First-principles data

OH overlayer on Rh(100), 1.16 nm² of surface per periodic cell | r2SCAN+rVV10//rev-vdW-DF2 | E_form per adsorbate (mean, 0.9 nm⁻², reference states H2O(g), H2(g)) -0.45 eV | E_form per adsorbate (mean, 3.4 nm⁻², reference states H2O(g), H2(g)) -0.70 eV | E_form per adsorbate (mean, 6.9 nm⁻², reference states H2O(g), H2(g)) -0.69 eV | E_form per adsorbate (mean, 10.3 nm⁻², reference states H2O(g), H2(g)) -0.47 eV | E_form per adsorbate (mean, 12.0 nm⁻², reference states H2O(g), H2(g)) -0.39 eV | E_form per adsorbate (mean, 13.8 nm⁻², reference states H2O(g), H2(g)) -0.33 eV
N,N'-dimethylacetamidinate on RuAl(110) with mixed Al–Ru termination, 1.01 nm² cell, Me-amd: N,N'-dimethylacetamidinate | r2SCAN+rVV10//rev-vdW-DF2 (remark: not checked against measurements; the slab's lower magnetic state isn't used) | coverage-dependent average formation energy per adsorbate, θ = 1.0 nm⁻², relative to CH4, NH3 and H2 in the gas phase 3.30 eV | coverage-dependent average formation energy per adsorbate, θ = 2.0 nm⁻², relative to CH4, NH3 and H2 in the gas phase 3.25 eV | coverage-dependent average formation energy per adsorbate, θ = 3.0 nm⁻², relative to CH4, NH3 and H2 in the gas phase 3.40 eV | coverage-dependent average formation energy per adsorbate, θ = 3.9 nm⁻², relative to CH4, NH3 and H2 in the gas phase 3.66 eV
adlayer of atomic Cu on Al/Cu-terminated η2-CuAl(001) (axes b < c < a), 1.23 nm² of surface per periodic cell | optB88-vdW//rev-vdW-DF2 (remark: not checked against measurements) | E_f per adsorbate at 0.8 nm⁻² (average, referenced to bulk Cu) 0.50 eV | E_f per adsorbate at 8.1 nm⁻² (average, referenced to bulk Cu) 0.00 eV | E_f per adsorbate at 20.3 nm⁻² (average, referenced to bulk Cu) 0.09 eV | E_f per adsorbate at 23.5 nm⁻² (average, referenced to bulk Cu) 0.11 eV
CH overlayer on Ir(100), 1.19 nm² of surface per periodic cell | rev-vdW-DF2 (remark: the surface itself rearranges; a forced packing, past saturation) | E_form per adsorbate (mean, 14.3 nm⁻², reference states CH4(g), H2(g)) 1.31 eV